DFT results

HfCoSi (Pnma), (101) surface; DFT (r2SCAN); surface energy: 2.18 J/m2